Simulation summary

- Fe2Pd5 in C2/c, -2.4% axial strain in the [010] direction: PBEsol maximum first-shell Pd–neighbour separation r_max 2.952 Å, average lateral strain 0.913 %